Computed values

Within harmonic transition-state theory on r2SCAN+rVV10//rev-vdW-DF2, the dissociation of adsorbed OCHNCH(O)CO into adsorbed OCHNCHCO and O on Cu(111) (remark: the same calculation in rev-vdW-DF2 missed its lab check on barriers) is found to have a log₁₀ of the forward rate constant kf (s⁻¹) at 200 °C of 4.6, a log₁₀ of the forward rate constant kf (s⁻¹) at 300 °C of 6.0, a log₁₀ of the forward rate constant kf (s⁻¹) at 400 °C of 6.9 and a log10 of the reverse rate coefficient in s⁻¹ per surface site at 300 °C, for unit coverages of the reacting species of 6.9.
the reaction CHCCH* + O* → CHCC* + OH* on Mo(111) was studied in harmonic transition-state theory on RPBE//rev-vdW-DF2, where its log₁₀(k1/s⁻¹), forward step, per site with θ = 1 for each adsorbed reactant, T = 200 °C equals 1.6, its log₁₀(k1/s⁻¹), forward step, per site with θ = 1 for each adsorbed reactant, T = 300 °C equals 3.7, its log₁₀(k1/s⁻¹), forward step, per site with θ = 1 for each adsorbed reactant, T = 400 °C equals 5.1 and its log10 of the reverse rate coefficient in s⁻¹ per surface site at 300 °C, for unit coverages of the reacting species equals 4.3.
Within harmonic transition-state theory on r2SCAN+rVV10//rev-vdW-DF2, Pt(CH₃)₂(CO)* → Pt(CH₃)₂* + CO* on Si-terminated PtSi(011) (b < a < c) (remark: the same calculation in rev-vdW-DF2 missed its lab check on barriers) is found to have a log₁₀ of the forward rate constant kf (s⁻¹) at 200 °C of 9.0, a log₁₀ of the forward rate constant kf (s⁻¹) at 300 °C of 9.6 and a log₁₀ of the forward rate constant kf (s⁻¹) at 400 °C of 10.1.
the dissociation of adsorbed CH₂CHCHCHO into adsorbed CH₂CHCHCO and H on Rh(211) was studied in harmonic transition-state theory on rev-vdW-DF2 (remark: this method missed its lab check on barriers), where its log₁₀ of the forward rate constant kf (s⁻¹) at 200 °C equals 5.6, its log₁₀ of the forward rate constant kf (s⁻¹) at 300 °C equals 6.8, its log₁₀ of the forward rate constant kf (s⁻¹) at 400 °C equals 7.7 and its log10 of the reverse rate coefficient in s⁻¹ per surface site at 300 °C, for unit coverages of the reacting species equals 7.0.